Simulation summary

compound; case; theory; remark; diffusion activation energy [eV]
single O atom inserted into amorphous Ti47N33O20; in one cell, at the highest saddle of the easiest endless path, with nearby atoms Ti 2.02, Ti 2.02, Ti 2.28 Å away, without zero-point energy; PBEsol on rescaled r²SCAN geometries; "not checked against measurements; the glass itself settled at a site, which makes this unsure; a cell of the glass isn't fully settled; the settled glass's own saddles weren't calculated, which makes the barrier unsure; a most stable site has a host atom moved to another place, and a lower one may have been missed; one hop may have a higher saddle; exchange with the host's own atoms wasn't searched, and may be easier; for H in metallic glasses such barriers are mostly above the measured ones; a learned potential made the glass"; 2.29
single S atom inserted into amorphous TiSi; in one cell, at the highest saddle of the easiest endless path, with nearby atoms Ti 2.26, Si 2.29, Ti 2.33, Ti 2.39, Ti 2.51, Ti 2.83 Å away, without zero-point energy; PBEsol on rescaled r²SCAN geometries; "not checked against measurements; a site's energy may be too low, if the glass itself settled; a most stable site has a host atom moved to another place, and a lower one may have been missed; for H in metallic glasses such barriers are mostly above the measured ones; a learned potential made the glass"; 2.84
single Cl atom inserted into amorphous Ta50Si20N30; in one cell, at the highest saddle of the easiest endless path, with nearby atoms Si 2.26, Ta 2.39, Ta 2.45, Si 2.46, Ta 2.47, Ta 2.65 Å away, without zero-point energy; PBEsol on rescaled r²SCAN geometries; "not checked against measurements; a site's energy may be too low, if the glass itself settled; a most stable site has a host atom moved to another place, and a lower one may have been missed; a lower path may have been missed; for H in metallic glasses such barriers are mostly above the measured ones; a learned potential made the glass"; 4.62
single Cl atom inserted into amorphous Ru70Ta30; mean over cells, without zero-point energy; PBEsol on rescaled r²SCAN geometries; "not checked against measurements; a most stable site has a host atom moved to another place, and a lower one may have been missed; an unconverged hop may be higher; for H in metallic glasses such barriers are mostly above the measured ones; a learned potential made the glass"; 1.88
single B atom inserted into amorphous Ti37Al27C36; mean over cells, without zero-point energy; r2SCAN; "not checked against measurements; a most stable site has a host atom moved to another place, and a lower one may have been missed; for H in metallic glasses such barriers are mostly above the measured ones; a learned potential made the glass"; 2.44
an extra Cl atom in amorphous Ti35Al15N50; in one cell, at the highest saddle of the easiest endless path, with nearby atoms Al 2.14, Ti 2.32, Ti 2.36, Ti 2.63 Å away, without zero-point energy; RPBE on rescaled r²SCAN geometries; "not checked against measurements; the glass itself settled at a site, which makes this unsure; the glass itself settled at a saddle, which makes this unsure; a cell of the glass isn't fully settled; the settled glass's own saddles weren't calculated, which makes the barrier unsure; a most stable site has a host atom moved to another place, and a lower one may have been missed; one hop may have a higher saddle; an unconverged hop may be higher; for H in metallic glasses such barriers are mostly above the measured ones; a learned potential made the glass"; 3.60
single He atom inserted into amorphous Ti37Al27C36; mean over cells, without zero-point energy; RPBE on rescaled r²SCAN geometries; "not checked against measurements; a site's energy may be too low, if the glass itself settled; a cell of the glass isn't fully settled; the settled glass's own saddles weren't calculated, which makes the barrier unsure; a most stable site has a host atom moved to another place, and a lower one may have been missed; for H in metallic glasses such barriers are mostly above the measured ones; a learned potential made the glass"; 1.31
single O atom inserted into amorphous Cu50Ta50; mean over cells, without zero-point energy; r2SCAN; "not checked against measurements; the glass itself settled at a site, which makes this unsure; a most stable site has a host atom moved to another place, and a lower one may have been missed; for H in metallic glasses such barriers are mostly above the measured ones; a learned potential made the glass"; 1.91
an extra O atom in amorphous Ni55W45; in one cell, at the highest saddle of the easiest endless path, with nearby atoms Ni 1.85, W 2.01, W 2.10, W 2.25 Å away, without zero-point energy; RPBE on rescaled r²SCAN geometries; "not checked against measurements; the glass itself settled at a site, which makes this unsure; a cell of the glass isn't fully settled; the settled glass's own saddles weren't calculated, which makes the barrier unsure; a most stable site has a host atom moved to another place, and a lower one may have been missed; for H in metallic glasses such barriers are mostly above the measured ones; a learned potential made the glass"; 2.06
an extra C atom in amorphous Ti42C17N41; in one cell, at the highest saddle of the easiest endless path, with nearby atoms N 2.03, Ti 2.05, Ti 2.08, Ti 2.10, Ti 2.21, N 2.27, Ti 2.30 Å away, without zero-point energy; RPBE on rescaled r²SCAN geometries; "not checked against measurements; the glass itself settled at a site, which makes this unsure; a most stable site has a host atom moved to another place, and a lower one may have been missed; an unconverged hop may be higher; exchange with the host's own atoms wasn't searched, and may be easier; for H in metallic glasses such barriers are mostly above the measured ones; a learned potential made the glass"; 3.16
an extra O atom in amorphous WN; in one cell, at the highest saddle of the easiest endless path, with nearby atoms W 2.02, W 2.10, W 2.16, W 2.28 Å away, without zero-point energy; r2SCAN; "not checked against measurements; one hop may have a higher saddle; an unconverged hop may be higher; for H in metallic glasses such barriers are mostly above the measured ones; a learned potential made the glass"; 2.64
single H atom inserted into amorphous TaC; mean over cells, without zero-point energy; RPBE on rescaled r²SCAN geometries; "not checked against measurements; the glass itself settled at a site, which makes this unsure; for H in metallic glasses such barriers are mostly above the measured ones; a learned potential made the glass"; 1.44
single Cl atom inserted into amorphous Ta75Si25; mean over cells, without zero-point energy; PBEsol on rescaled r²SCAN geometries; "not checked against measurements; a most stable site has a host atom moved to another place, and a lower one may have been missed; the glass itself settled at a site, which makes this unsure; for H in metallic glasses such barriers are mostly above the measured ones; a learned potential made the glass"; 2.33
single F atom inserted into amorphous WN; in one cell, at the highest saddle of the easiest endless path, with nearby atoms W 1.99, W 2.13, W 2.14, N 2.26, N 2.27 Å away, without zero-point energy; PBEsol on rescaled r²SCAN geometries; "not checked against measurements; a cell of the glass isn't fully settled; the settled glass's own saddles weren't calculated, which makes the barrier unsure; a most stable site has a host atom moved to another place, and a lower one may have been missed; for H in metallic glasses such barriers are mostly above the measured ones; a learned potential made the glass"; 2.57
single F atom inserted into amorphous Ta4N; in one cell, at the highest saddle of the easiest endless path, with nearby atoms Ta 1.99, Ta 2.02, Ta 2.07 Å away, without zero-point energy; r2SCAN; "not checked against measurements; a most stable site has a host atom moved to another place, and a lower one may have been missed; for H in metallic glasses such barriers are mostly above the measured ones; a learned potential made the glass"; 2.15
an extra N atom in amorphous Ru72B28; mean over cells, without zero-point energy; RPBE on rescaled r²SCAN geometries; "not checked against measurements; a most stable site has a host atom moved to another place, and a lower one may have been missed; an unconverged hop may be higher; for H in metallic glasses such barriers are mostly above the measured ones; a learned potential made the glass"; 1.51